DFT results

Task: estimate the r²SCAN+U result for tetragonal GeO₆SnV (space group #102).
Answer: percentage lattice strain Δa/a at 1% volume dilatation 0.39 and percentage change in lattice constant c for a volume change of 1% 0.21

Q: What does r2SCAN meta-GGA give for trigonal AgO₆SbTe (space group #163)?
A: The rms displacement of O along c at 298 K is 0.107 Å and the root mean square atomic displacement (O, ⊥ c, 298 K) is 0.094 Å.

Q: What does r2SCAN meta-GGA give for Bi2O3 (space group P-421c)?
A: The electron polaron coupling constant α is 1.56, the conduction-band polaron binding energy is 72 meV, the effective mass of the electron polaron is 0.47 mₑ, the Fröhlich α (holes) is 5.64 and the average ħω_LO is 45 meV.

Task: estimate the r2SCAN meta-GGA result for Ba5Al5Sn (space group P-6m2).
Answer: ħω_ph at 50% of cumulative ρ(77 K) 8.8 meV

Task: estimate the r2SCAN meta-GGA result for CuAlSeS (space group Cc) (at 300 K).
Answer: intragrain lattice thermal conductivity along a for a grain size of 100 nm 2.4 W/(m K), κL along b in a single 100 nm grain 2.2 W/(m K) and intragranular κ_lat along the c axis (grain size 100 nm) 2.5 W/(m K)

Q: What does r²SCAN+U give for rhombohedral FeNi₂O₆Rh (space group #146) (T = 300 K)?
A: The lattice contribution to the thermal conductivity parallel to a is 14 W/(m K), the b-axis lattice thermal conductivity is 14 W/(m K) and the c-axis phonon thermal conductivity kph is 13 W/(m K).

Task: estimate the r2SCAN meta-GGA result for orthorhombic GeO₈Ti₃ (space group #21).
Answer: phonon free energy Fph(50 K) 75 meV per atom, phonon free energy Fph(100 K) 74 meV per atom, phonon free energy Fph(200 K) 68 meV per atom, phonon free energy Fph(298 K) 55 meV per atom, phonon free energy Fph(600 K) -19 meV per atom and phonon free energy Fph(1000 K) -171 meV per atom

Q: What does HSE06 + SOC give for electron transport in tetragonal In₂SeTe₂ (space group #109)?
A: The thermoelectric power (TEP) at 600 K with doping of 1e+18 per cubic centimetre is -571 μV K⁻¹, the thermoelectric power (TEP) at 600 K with doping of 1e+19 per cubic centimetre is -380 μV K⁻¹, the thermoelectric power (TEP) at 600 K with doping of 1e+20 per cubic centimetre is -214 μV K⁻¹ and the thermoelectric power (TEP) at 600 K with doping of 1e+21 per cubic centimetre is -78 μV K⁻¹.